Crystal & Functional & Remark & Result \\
\hline
rhombohedral Ba$_3$As$_2$O$_8$(0001) on a rhombohedral Bi$_2$Se$_3$(0001) substrate & r2SCAN+rVV10 & - & work of separation 0.25 J/m²; shortest distance across 3.36 Å; interface dipole -0.39 eV \\
rhombohedral InSe(0001) on a cubic CeO$_2$(111) substrate & r2SCAN+rVV10 & - & work of separation 0.42 J/m²; shortest distance across 3.39 Å; interface dipole -0.38 eV \\
cubic Cu$_3$Au(100) on a rhombohedral PdCoO$_2$(01$\bar{1}$2) substrate & r2SCAN+rVV10 & - & work of separation 2.43 J/m²; shortest distance across 1.91 Å; contact potential -0.45 eV \\
junction between InAlAs (In fraction 0.6875) and AlAsSb (Sb fraction 0.5) grown on InP(110) & HSE06 with spin–orbit coupling & - & electron barrier from the first layer into the second 0.573 eV; hole barrier from the first layer into the second -0.077 eV; computed first layer's gap 1.024 eV; computed second layer's gap 1.520 eV \\
SiGe–a-Y$_{0.6}$Si$_{0.4}$O$_{1.7}$ interface & r²SCAN & a learned potential made the glass; this method failed its lab check & insulator density 4.061 g/cm³; insulator's optical permittivity 3.127 \\
RuO$_2$/β-Ga$_2$O$_3$(100) stack & r²SCAN & - & interface energy 1.44 J/m² \\
L12 TmIn$_3$(110) on a chalcopyrite AgInTe$_2$(110) substrate & r2SCAN+rVV10 & this method failed a lab check: work of separation & work of separation 1.33 J/m² \\
cubic ZrC(100) on a chalcopyrite MgGeP$_2$(110) substrate & r2SCAN+rVV10 & this method failed a lab check: work of separation & work of separation 1.38 J/m² \\
loellingite FeAs$_2$(010)/orthorhombic CsCuO(110) heterostructure & r2SCAN+rVV10 with HSE06 band edges & - & valence offset (film less substrate) -0.44 eV; conduction offset (film less substrate) -1.31 eV \\
monoclinic HfO$_2$(10$\bar{1}$)/rhombohedral RbTbSe$_2$(10$\bar{1}$1) heterostructure & r2SCAN+rVV10 with HSE06 band edges & 4f levels left out & valence offset (film less substrate) -1.89 eV; conduction offset (film less substrate) 1.24 eV \\
F-43m CdSe(110) on Pnma BaCl2(100) & r2SCAN+rVV10 & - & work of separation 0.44 J/m²; shortest distance across 2.61 Å; interface dipole 0.50 eV \\
Mo0.5W0.5Se2 on WSSe & r2SCAN+rVV10 with HSE06 band edges & this method failed a lab check: barrier for holes & hole barrier from the lower sheet into the upper 0.194 eV \\
Zr$_6$FeAl$_2$/4H-SiC(0001) stack & r²SCAN & - & interface energy 1.34 J/m² \\
CaSi/Si(001) stack, with B segregated at the interface & r2SCAN with HSE06 band edges & this method failed its lab check & electron barrier 0.84 eV; hole barrier 0.28 eV \\
I-42d AgGaTe2(103) on I-42d CuAlTe2(103), fit 2 & r2SCAN+rVV10 & - & work of separation 1.22 J/m²; shortest distance across 2.55 Å; interface dipole -0.05 eV \\
junction between KNbO$_3$ and Ca$_{0.5}$Pb$_{0.5}$ZrO$_3$ grown on SrZr$_{0.75}$Sn$_{0.25}$O$_3$(001) & a dielectric-dependent hybrid with spin–orbit coupling & this method failed a lab check: barrier for electrons & electron barrier from the first layer into the second 2.243 eV \\
cubic LuMg(100) on a hexagonal Nb$_2$GaC(0001) substrate & r2SCAN+rVV10 & - & work of separation 3.21 J/m²; shortest distance across 2.82 Å; contact potential -1.13 eV \\
P213 CoSi(100) on P42/mnm FeGa3(001) & r2SCAN+rVV10 with HSE06 band edges & this method failed a lab check: a barrier's change between two metals on one substrate & electron barrier 0.29 eV; hole barrier 0.63 eV \\
orthorhombic Sr$_2$PdO$_3$(001) on a hexagonal GaS(0001) substrate & r2SCAN+rVV10 & - & work of separation 0.36 J/m²; shortest distance across 3.10 Å; interface dipole -0.78 eV \\
Sc$_2$O$_3$(110) (bixbyite type)–Ca(111) interface & r2SCAN+rVV10 & - & spacing 1.83 Å \\
cubic CaSe(100)/hexagonal InGaO$_3$(11$\bar{2}$0) heterostructure & r2SCAN+rVV10 with HSE06 band edges & - & valence offset (film less substrate) 1.89 eV; conduction offset (film less substrate) 1.44 eV \\
crystalline TiWC$_2$ deposited on a-ZrO$_2$, with 2 O/nm² at the interface & r²SCAN & a learned potential made the glass; this method failed its lab check & effective work function 4.838 eV \\
crystalline Zr$_3$ScC$_4$ deposited on a-Al$_2$O$_3$, with 7 O/nm² at the interface & r²SCAN & a learned potential made the glass; this method failed its lab check & effective work function 4.484 eV \\
antifluorite Ir$_2$P(110) on a rhombohedral B$_{13}$C$_2$(01$\bar{1}$2) substrate & r2SCAN+rVV10 & - & work of separation 4.07 J/m²; shortest distance across 1.93 Å; contact potential 0.06 eV \\